First-principles data

* double perovskite Sr2InSbO6, sulfur dopant on an oxygen site (site 3 of 3), 1/24 substitution: SevenNet-0+D3(BJ) (machine-learned potential) substitution energy 3.3 eV
* lanthanum nickel germanide (LaNiGe3) (space group I4mm), aluminum dopant on a germanium site (5-fold site), 1/15 substitution: TM (remark: doubtful: it includes the strain energy of another functional's geometry) substitution energy 0.2 eV
* cobalt boride (Co2B) (space group I4/mcm), gold dopant on a cobalt site, 1/16 substitution: HSE06 (remark: doubtful: the cell isn't fully relaxed) substitution energy 0.9 eV
* BaZrO3 (space group I4/mcm), C substituting for O (6-fold site), 1 in 24: SevenNet-l3i5 (machine-learned potential) substitution energy 8.2 eV
* calcium titanium oxide (CaTi2O4) (space group Cmcm), aluminum dopant on a titanium site, 1/12 substitution: HSE06 substitution energy 0.5 eV
* B2 TiRu (space group Pm-3m), silicon dopant on a titanium site, 1/16 substitution: HSE06 (remark: doubtful: it includes the strain energy of another functional's geometry) substitution energy -0.4 eV
* Zr4PtCu intermetallic (space group P4/mmm), cobalt dopant on a platinum site, 1/4 substitution: PBEsol substitution energy 1.6 eV
* YC3O6H3 (space group R3m), bromine dopant on an oxygen site (2-fold site), 1/12 substitution: LAK (remark: doubtful: it includes the strain energy of another functional's geometry) substitution energy 5.2 eV
* UReB3 (space group P63/mmc), Y substituting for U, 1 in 6: LDA+SOC substitution energy 0.3 eV
* lanthanum cobalt carbide (LaCoC2) (space group Cc), manganese dopant on a cobalt site, 1/8 substitution: r2SCAN+rVV10 substitution energy 0.4 eV
* ordered ZnSnP0.5Sb1.5 (space group C2), gallium dopant on a tin site, 1/8 substitution: PET-OMat-S (machine-learned potential) substitution energy -0.2 eV
* strontium platinum silicide (SrPt3Si2) (space group P6/mmm), indium dopant on a silicon site, 1/12 substitution: PBEsol substitution energy 0.6 eV